[Boltzmann transport with scattering in proportion to the density of states (r2SCAN's bands fitted to HSE06's, with spin-orbit coupling)] AuSbTe (C2/c), temperature: 600, bands: hse06, doping: 19: Seebeck coefficient α at 600 K for 10¹⁹ cm⁻³ electron doping with relaxation time τ ∝ 1/DOS = -307 μV K⁻¹, thermopower at 600 K for 10¹⁹ cm⁻³ hole doping with a scattering rate proportional to the density of states = 216 μV K⁻¹
[Boltzmann equation in PET-MAD, on a structure that the potential relaxed and DFT didn't] cubic In₄Li₄Pd₄Ti₃Zr (P4̄3m), temperature: 300: average lattice thermal conductivity at 300 K from the Boltzmann transport equation with a machine-learned potential = 3.40 W m⁻¹ K⁻¹, lattice thermal conductivity along the most conductive direction at 300 K from the Boltzmann transport equation with a machine-learned potential = 3.40 W m⁻¹ K⁻¹, smallest eigenvalue of κ_lat (ML potential, phonon BTE, T = 300 K) = 3.40 W m⁻¹ K⁻¹, ratio of maximum to minimum directional lattice thermal conductivity at 300 K from the Boltzmann transport equation with a machine learning interatomic potential = 1.00, isotropic average of κl at 300 K in the absence of isotopic disorder (MLFF-based Boltzmann transport calculation) = 3.45 W m⁻¹ K⁻¹, MLIP-predicted mean relative line width of the phonon modes at 300 K from the Peierls-Boltzmann equation = 1.41 %
[anisotropic Eliashberg theory in r2SCAN] rhombohedral C₆CaY₃ (R3c), spin-orbit: if heavy: r2SCAN superconducting critical temperature from the anisotropic Eliashberg equations with any spin–orbit coupling (SOC) correction applied = 26.3 K
[r2SCAN+U] monoclinic CuO₄W (P2₁/c): shear modulus G = 16 GPa, Young's modulus of elasticity = 40 GPa
[PBEsol, with HSE06's band energies] Al4C3 (P-3m1), carriers: electrons: acoustic-mode share of the resistance to electron transport, to the nearest 5 percent = 5 %, m*_DOS (electrons, HSE06 bands) = 0.58 m_0
[strained cells' stresses (r2SCAN)] orthorhombic Ba₃GaN₃ (Pnma), temperature: 900, bands: hse06, carriers: electrons, doping: 19: input longitudinal modulus for the AMSET calculation = 51 GPa
[PBEsol] orthorhombic Ge₂Rh₃ (Cmcm): formation energy = -0.49 eV atom⁻¹
[r2SCAN+rVV10] tetragonal AsIn₅P₄ (I4̄), (3 1 2) surface plane: surface energy = 0.82 J m-2
[r²SCAN] hexagonal MnNi₂S₃ (P6₃/mmc): calculated density = 4.98 g/cm^3, signed distance to the hull of all other phases (positive above) = 12 meV atom⁻¹, cohesive energy of the solid = 4.25 eV atom⁻¹
[PBEsol] tetragonal GeMo₂Tc (P4₂/mmc): shear modulus G = 112 GPa, Young's modulus of elasticity = 295 GPa
[r2SCAN, from the optical spectrum] monoclinic Cu₂₁OTe₁₆ (Pm), wavelength: 633, thickness: 10: Drude plasma energy ħω_p = 2.22 eV
[r²SCAN] monoclinic O₆Pt₂Sn (Pm): Debye-averaged speed of sound = 2.10 km/s, max. P-wave velocity VP over all directions = 6.60 km/s, lowest elastic wave velocity along any direction = 0.88 km/s, acoustic impedance Z (polycrystal) = 36.7 MRayl, amorphous limit of the lattice thermal conductivity at 300 K from the Cahill model = 0.83 W m⁻¹ K⁻¹